crystal  symmetry  functional  net magnetic moment [μB per atom]
AlCr  Fd-3m, No. 227  r²SCAN  0.0
Fe10O11  P-1, No. 2  r²SCAN+U  0.0
AuV2N  R-3m, No. 166  r²SCAN  0.0
NiSbS  Pmn21, No. 31  r²SCAN  0.2